Calculated properties

Ti substituting for Nb (site 2 of 4) in VNb4O12 (P1) (1 in 8) was studied in DFT-r2SCAN, where its substitution energy E<sub>sub</sub> equals -0.32 eV.

Within SOGGA, Sb substituting for S (next to 2 Sn and 1 Zr) in a sheet of ZrSnS2Te2 (1 in 12) is found to have a substitution energy E<sub>sub</sub> of 1.85 eV.

Hf incorporated on the Zr sublattice (HfZr) (next to 3 Si and 4 Zn) in Zr<sub>2</sub>ZnSi (#5) (1 out of 14) was studied in DFT-PBEsol, where its substitution energy E<sub>sub</sub> equals 0.16 eV.

Sc incorporated on the Nb sublattice (ScNb) in Hf<sub>2</sub>NbC<sub>3</sub> (#164) (1 out of 4) was studied in rev-vdW-DF2 (remark: doubtful: it includes the strain energy of another functional's geometry), where its substitution energy E<sub>sub</sub> equals -0.32 eV.

Pd substituting for Co in VCo3 (Pm-3m) (1 in 24) was studied in DFT-PBEsol, where its substitution energy E<sub>sub</sub> equals 0.44 eV.

Sc substituting for Al (site 1 of 2) in D022 VAl3 (I4/mmm) (1 in 27) was studied in DFT-r2SCAN, where its substitution energy E<sub>sub</sub> equals 0.55 eV.

In incorporated on the Ge sublattice (InGe) in KGeCl<sub>3</sub> (#11) (1 out of 6) was studied in DFT-PBEsol, where its substitution energy E<sub>sub</sub> equals 0.30 eV.

Pb incorporated on the Ga sublattice (PbGa) in In<sub>3</sub>GaP<sub>4</sub> (#115) (1 out of 4) was studied in DFT (LDA) (remark: doubtful: it includes the strain energy of another functional's geometry), where its substitution energy E<sub>sub</sub> equals 1.62 eV.

Hg incorporated on the Ga sublattice (HgGa) (12-fold site) in Ca<sub>3</sub>Zn<sub>2</sub>Ga<sub>9</sub> (#12) (1 out of 18) was studied in PET-OMat-S (machine-learned potential), where its substitution energy E<sub>sub</sub> equals 0.06 eV.

Si incorporated on the Ge sublattice (SiGe) in Mg<sub>3</sub>PtAl<sub>3</sub>Ge<sub>2</sub> (#189) (1 out of 6) was studied in DFT-PBEsol, where its substitution energy E<sub>sub</sub> equals 0.23 eV.

Within DFT-PBEsol, Sc incorporated on the Sr sublattice (ScSr) in CsSrF<sub>3</sub> (#221) (1 out of 8) is found to have a substitution energy E<sub>sub</sub> of 1.77 eV.

Ga incorporated on the Al sublattice (GaAl) (next to 4 P) in Al<sub>4</sub>NP<sub>3</sub> (#38) (1 out of 24) was studied in PET-MAD-S 1.6 (machine-learned potential), where its substitution energy E<sub>sub</sub> equals 0.36 eV.

Within DFT-PBEsol, In incorporated on the Pd sublattice (InPd) in PdCuZn<sub>2</sub> (#123) (1 out of 8) (remark: doubtful) is found to have a substitution energy E<sub>sub</sub> of 1.79 eV.

Te substituting for P (next to 3 Nb and 3 Ta) in TaNbMoP3 (P3m1) (1 in 12) was studied in LAK (remark: doubtful: it includes the strain energy of another functional's geometry), where its substitution energy E<sub>sub</sub> equals 2.74 eV.

Se incorporated on the Ge sublattice (SeGe) in chalcopyrite CdGeP<sub>2</sub> (#122) (1 out of 8) was studied in DFT-PBEsol, where its substitution energy E<sub>sub</sub> equals 2.26 eV.

As incorporated on the Hg sublattice (AsHg) in HgO (#154) (1 out of 12) was studied in r2SCAN+rVV10 (remark: doubtful), where its substitution energy E<sub>sub</sub> equals -0.54 eV.

Within DFT-HSE06, Sn incorporated on the Ga sublattice (SnGa) (5-fold site) in Ga<sub>2</sub>O<sub>3</sub> (#160) (1 out of 14) (remark: doubtful: it includes the strain energy of another functional's geometry) is found to have a substitution energy E<sub>sub</sub> of 3.62 eV.

Se incorporated on the Te sublattice (SeTe) (site 1 of 2) in Pb<sub>5</sub>S<sub>2</sub>Te<sub>3</sub> (#12) (1 out of 9) was studied in PET-MAD-S 1.6 (machine-learned potential), where its substitution energy E<sub>sub</sub> equals -0.30 eV.

Within SCAN, Ti incorporated on the Zr sublattice (TiZr) in Zr<sub>2</sub>Si (#140) (1 out of 16) (remark: doubtful: it includes the strain energy of another functional's geometry) is found to have a substitution energy E<sub>sub</sub> of 0.44 eV.

Within r2SCAN+SOC, Sr incorporated on the Y sublattice (SrY) (site 3 of 3) in MgY<sub>3</sub>Ag<sub>4</sub> (#123) (1 out of 12) is found to have a substitution energy E<sub>sub</sub> of 0.52 eV.

Ga incorporated on the Si sublattice (GaSi) (9-fold site) in LaNi<sub>6</sub>Si<sub>4</sub> (#187) (1 out of 12) was studied in DFT-r2SCAN, where its substitution energy E<sub>sub</sub> equals 0.75 eV.

Within r2SCAN+SOC, Sr incorporated on the Ba sublattice (SrBa) (site 2 of 3) in Ba<sub>5</sub>La<sub>3</sub>S<sub>8</sub> (#166) (1 out of 10) (remark: doubtful: it includes the strain energy of another functional's geometry) is found to have a substitution energy E<sub>sub</sub> of -0.19 eV.

Sn incorporated on the Mg sublattice (SnMg) (8-fold site) in Mg<sub>5</sub>Zn<sub>3</sub> (#193) (1 out of 20) was studied in DFT-r2SCAN, where its substitution energy E<sub>sub</sub> equals 0.34 eV.

Within r2SCAN+rVV10, Ti incorporated on the Cd sublattice (TiCd) in orthorhombic CdP<sub>2</sub> (1 out of 8) is found to have a substitution energy E<sub>sub</sub> of 0.03 eV.